Simulation summary

- reaction MoH2(EtCp)2* + O* → MoH2(cyclo[C(CH2CH2)CHCHCHCH])(EtCp)* + OH* on Mo(110) precovered with 9.1 O per nm², 1.75 nm² cell: r²SCAN+rVV10//rev-vdW-DF2 (remark: the same calculation in rev-vdW-DF2 missed its lab check on clean surfaces' barriers; the clean surface's cell may differ in width) ETS(covered) − ETS(clean), both relative to the gas phase 1.93 eV
- surface step Ir(CH2CHCH2)3* + O* → Ir(CH2CHCH2)2(CH2CHCH)* + OH* on an Ir(111) slab carrying 5.0 preadsorbed O atoms per nm², 1.61 nm² cell: optB88-vdW//rev-vdW-DF2 (remark: the same calculation in rev-vdW-DF2 missed its lab check on clean surfaces' barriers; the barrier may be too high, as the path starts above the reactants' lowest state; the clean surface's cell may differ in width; it binds differently on the clean surface) ETS(covered) − ETS(clean), both relative to the gas phase 0.57 eV
- reaction Rh(MeCp)(chd)* → Rh(MeCp)* + chd* on Rh(111) precovered with 5.7 NH per nm², 1.57 nm² cell, chd: 1,3-cyclohexadiene: RPBE//rev-vdW-DF2 (remark: DFT didn't follow the whole path; it binds differently on the clean surface; the clean surface's value is doubtful) ETS(covered) − ETS(clean), both relative to the gas phase 0.23 eV
- the reaction Rh(Cp)* → Rh(cyclo[CCHCHCHCH])* + H* on Al/Rh-terminated RhAl(110) precovered with 4.9 AlCl per nm², 1.01 nm² cell: RPBE//rev-vdW-DF2 ETS(covered) − ETS(clean), both relative to the gas phase -0.54 eV
- the reaction AlCl3* → AlCl2* + Cl* on Al/Sc-terminated Al3Sc(111) precovered with 3.0 (Cp) per nm², 2.03 nm² cell: optB88-vdW//rev-vdW-DF2 (remark: the same calculation in rev-vdW-DF2 missed its lab check on clean surfaces' barriers; the saddle has no imaginary mode on a rigid slab; the surface itself rearranges; may include a further rebuilding of the surface; the clean surface's cell may differ in width) ETS(covered) − ETS(clean), both relative to the gas phase 0.55 eV
- HI* → H* + I* on Cl-precovered Ru(0001) (6.9 Cl/nm²), 1.02 nm² cell: rev-vdW-DF2 (remark: this method missed its lab check on clean surfaces' barriers; the clean surface's value is doubtful) ETS(covered) − ETS(clean), both relative to the gas phase 0.67 eV
- reaction Al(CH3)2Cl* → Al(CH3)2* + Cl* on Al-terminated Al3Ta(110) precovered with 3.6 N(CH3)2 per nm², 1.4 nm² cell: optB88-vdW//rev-vdW-DF2 (remark: the same calculation in rev-vdW-DF2 missed its lab check on clean surfaces' barriers; the layer rearranges into a higher form than its reference, and a lower one may exist; the clean surface's value is doubtful) ETS(covered) − ETS(clean), both relative to the gas phase 0.70 eV
- reaction PtCl2(CO)2* → PtCl2(CO)* + CO* on Si-terminated PtSi(011) (axes b < a < c) precovered with 15.8 Si per nm², 1.58 nm² cell: RPBE//rev-vdW-DF2 (remark: the search may have missed a lower arrangement of the layer; only an estimate, as no saddle converged; the clean surface's value is doubtful) ETS(covered) − ETS(clean), both relative to the gas phase 0.60 eV
- the reaction Si3H8* → SiH3SiHSiH3* + H* on Si-terminated Mo3Si(110) precovered with 5.9 I per nm², 1.35 nm² cell: RPBE//rev-vdW-DF2 (remark: the layer rearranges into a higher form than its reference, and a lower one may exist; it binds differently on the clean surface) ETS(covered) − ETS(clean), both relative to the gas phase 2.76 eV
- reaction Si3H8* + Cl* → SiH3SiH2SiH2* + HCl* on Si-terminated IrSi(011) (axes b < a < c) precovered with 7.6 Cl per nm², 1.57 nm² cell: RPBE//rev-vdW-DF2 (remark: the layer rearranges into a higher form than its reference, and a lower one may exist; it binds differently on the clean surface; the clean surface's value is doubtful) ETS(covered) − ETS(clean), both relative to the gas phase 3.42 eV
- surface reaction TaI5(a) → TaI4(a) + I(a) on the Si termination of TaSi2(10-12) in the presence of 11.8 preadsorbed Si atoms per nm², 1.53 nm² cell: RPBE//rev-vdW-DF2 (remark: the saddle has no imaginary mode on a rigid slab; the clean surface was searched harder than the layer; the clean surface's value is doubtful; the top lies below the separated reactants or products) ETS(covered) − ETS(clean), both relative to the gas phase 0.63 eV
- MoO2Br2* → MoO2Br* + Br* on Cl-precovered, Si-terminated tetragonal MoSi2(112) (8.1 Cl/nm²), 1.24 nm² cell: rev-vdW-DF2 (remark: this method missed its lab check on clean surfaces' barriers; the layer has a lower arrangement that the search missed; the barrier may be far too high, as the path may not begin at the reactant's lowest pose; the saddle has no imaginary mode on a rigid slab; the surface itself rearranges; the layer rearranges into a higher form than its reference, and a lower one may exist; may include a further rebuilding of the surface; it binds differently on the clean surface) ETS(covered) − ETS(clean), both relative to the gas phase 3.62 eV